β-gallium(III) oxide [C2/m], complex formed by a H interstitial and C incorporated on the O sublattice (H$_{i}$–C$_{O}$), charge +3, at a 3-fold site of O, C1 but nearly Cs symmetry, atom: the defect's H, with 1 C as neighbours
functional: DFT (r2SCAN)
on-site force constant along the stiffest axis (all other atoms fixed): 32.3 eV/Å²
second-largest eigenvalue of the single-atom Hessian (all other atoms frozen): 6.37 eV/Å²
smallest eigenvalue of the on-site force-constant matrix with all other atoms held fixed: 5.83 eV/Å²
harmonic ZPE(H) − ZPE(D): 97 meV

beta-silicon nitride [P6$_{3}$/m], complex formed by the N vacancy and Mg incorporated on the Si sublattice (VN–MgSi), charge -1, on the N site with 3 Si at 1.73 Å, atom: Mg with 3 N at 1.94 to 1.95 Å, part of the defect
functional: DFT (r2SCAN)
remark: the vacancy's electrons may be shared out unevenly
QTAIM atomic charge of Mg in the ground state: 1.61 e

gas-phase reaction Sb(iPr)3 → Sb(iPr)2 + iPr
functional: a collision-limit estimate on ωB97M-V//PBE0-D3(BJ)
remark: not checked against measurements
log10 of the upper limit to the high-pressure-limit rate constant (s⁻¹) at 200 °C: -3.6
log10 of the upper limit to the high-pressure-limit rate constant (s⁻¹) at 300 °C: 0.5
log10 of the upper limit to the high-pressure-limit rate constant (s⁻¹) at 400 °C: 3.5

reaction Ru(C2H5)Cp(CO)2* → Ru(C2H4)Cp(CO)2* + H* on Ru(0001) precovered with 1.9 (Cp) per nm², periodic surface cell of 1.59 square nanometres
functional: RPBE//rev-vdW-DF2
remark: the reactant is unbound in this method, so this means little
activation energy from the adsorbed reactant: 1.15 eV

TiO$_{2}$ (anatase, 8 f.u.) with Ti partially replaced by 1 In and 1 V, lowest arrangement found, stress-free, space group Cmm2
functional: DFT-PBEsol
remark: not checked against measurements
lowest optical phonon frequency at q = 0 (24-atom cell, no non-analytic correction): 34 1/cm
max. optical phonon freq. at Γ (24-atom cell, no NAC): 848 1/cm

a-Ga-Zn-O (cation ratio Ga:Zn = 2:1), Ga atom (bonded to 4 O and 1 H; to 4 O without the defect; 1.86 Å from the defect) at interstitial H (charge -1; as H on metal; nearest metals Ga at 1.6 Å, Ga at 1.9 Å, Ga at 2.6 Å, Zn at 2.7 Å and Zn at 3.2 Å)
functional: LAK on r²SCAN geometries
remark: such values missed their lab check; a learned potential made the glass; usually not the lowest form at this charge; the sign means little, as η is near 1
⁷¹Ga quadrupolar coupling constant C_Q: 26.9 MHz

polar orthorhombic (Pca21) HfO2 with Ba on 3.12% of the cation sites and compensating vacancies on 1.56% of the O sites, (001) film at -2% biaxial strain, one quasi-random Hf31BaO63 cell, lowest unconstrained path found for polarization reversal in 32 formula units
functional: HSE06 on r²SCAN+rVV10 geometries
computed VBM–CBM gap (at the transition state): 5.7 eV

the second transition state in the aqueous oxidation of the Si-Ge bond of SiHF2-GeH3 (a cluster model of SiGe) by H2O2, 3 further explicit waters, etchant at 1 mol/L, multistep oxidation; at this point: Ge-O forms, Si-Ge breaks, O-O breaks and H transfer
functional: ωB97M-V/SMD//B3LYP-D4
Wiberg bond order between the central Si and the leaving Ge: 0.68
IAO charge on the central Si atom: 1.45 e
IAO atomic charge on the departing Ge atom: 0.11 e

single gas-phase pair of neutral Na and Cu atoms, lowest-energy spin-unrestricted solution found
functional: scalar-relativistic r²SCAN
total spin squared ⟨S²⟩ at an interatomic distance of 1.6 Å: 0.00
total spin squared ⟨S²⟩ at an interatomic distance of 1.8 Å: 0.00
total spin squared ⟨S²⟩ at an interatomic distance of 2 Å: 0.00
total spin squared ⟨S²⟩ at an interatomic distance of 2.2 Å: 0.00

zinc-blende ZnSe, H interstitial (H$_{i}$), in the lowest-energy configuration along its migration path
functional: DFT (r2SCAN)
remark: not checked against measurements
relaxation volume in charge state +1 with the Fermi level at the valence band maximum: 15.3 Å³
relaxation volume in charge state +1 with the Fermi level at the conduction band minimum: 25.8 Å³

gaseous HfCpMe3⁻, doublet, anion of: (cyclopentadienyl)trimethylhafnium
functional: ωB97X-D3(BJ)
remark: the ion is at best metastable
zero-point energy E$_{ZP}$: 5.022 eV

Ni2Zn11 [I-43m]
functional: rev-vdW-DF2
highest phonon wavenumber, LO-TO splitting not included: 235 1/cm
zero-point vibrational energy: 0.026 eV/atom
phonon entropy at 298 K per mole of formula units: 485.9 J/(mol K)

Al2O3 on Ga-terminated GaAs(001), O atom (bonded to 3 Al at 1.78 to 1.87 Å; 6.0 Å into the amorphous Al2O3 from the interface) in a stack
functional: hybrid DFT (HSE06)
remark: one small model of the interface
IAO-derived net atomic charge q(O) in the ground state: -0.91 e

SiO$_{2}$(101) (α-cristobalite, single SiOH: 4.9 nm⁻²), Al atom (in C3H9Al; bonded to 3 C, and to O of the surface) of the adsorbed product of the step O-SiMe3* + Al2Me6 → O-Al2Me5* + SiMe4 (earlier: SiMe3(NMe2) binds at O-H and loses NMe2 as HNMe2), adsorbate coverage of 0.61 per nm²
functional: PBEsol ΔSCF on r²SCAN+rVV10 geometries
remark: not checked against measurements; the product may have lower forms
core-level Al 2p3/2 binding-energy shift (relative to Al bonded to 4 C in gaseous Al2Me6): -0.12 eV

atomic F adsorbed on amorphous Al2O3 with 7.2 F per nm², 0.90 adsorbates per nm²
functional: r²SCAN+rVV10
remark: one small patch, and a learned potential made the glass; the surface is metastable, as it has a lower form; a bond of the surface opens
d$_{min}$(F_ads-Al_surf): 1.76 angstrom

pentaniobium trisilicide [I4/mcm], r²SCAN geometry
functional: PBEsol + Boltzmann transport with a constant mean free path
remark: the same calculation in r2SCAN missed its lab check
Hall carrier concentration n$_{H}$ at 295 K (from the magnitude of the mean R$_{H}$): 1.34 ×10²² cm⁻³
Hall mobility at 295 K normalized to a 1 nm mean free path: 2.61 cm²/Vs